Task: estimate the AM05 result for MnCd3O4 (Pmmm).
Answer: magnetic moment 0.0 μB/atom

Task: estimate the PBEsol+U+SOC result for PdEuGe₃ (I4mm).
Answer: magnetic moment 1.4 μB/atom

Q: What does PBEsol+SOC give for MnIn (P6/mmm)?
A: The magnetic moment is 1.6 μB/atom.

Q: What does hybrid DFT (HSE06) give for NiAuMn (I4mm) (remark: not the ground state)?
A: The magnetic moment is 1.6 μB/atom.

Task: estimate the DFT-PBEsol result for CoPt2Cu3 (Cmcm).
Answer: magnetic moment 0.3 μB/atom

Task: estimate the DFT (LDA) result for NiCuPt₁₀ (Imm2).
Answer: magnetic moment 0.1 μB/atom

Task: estimate the DFT-PBEsol result for FeLiF₄ (Cmmm) (uniaxially strained by -0.8% along [100]).
Answer: magnetic moment 0.0 μB/atom

Q: What does PBEsol+SOC give for InGaAlVAs4 (Pm)?
A: The magnetic moment is 0.2 μB/atom.

Q: What does DFT-PBEsol give for FeCa₂O₃ (Immm) (at the lattice parameters of Sr₂FeO₃)?
A: The magnetic moment is 0.4 μB/atom.

Task: estimate the hybrid DFT (HSE06) result for CeK₂CsCl₆ (R3).
Answer: magnetic moment 0.1 μB/atom

Q: What does r²SCAN+rVV10 give for beta-titanium tribromide (remark: doubtful: the k-mesh, or the interpolation on it, may be too coarse)?
A: The magnetic moment is 0.0 μB/atom.

Q: What does DFT-PBEsol give for NiCoRuW (Pmmm) (+3% biaxial (001) strain at constant perpendicular cell length)?
A: The magnetic moment is 0.2 μB/atom.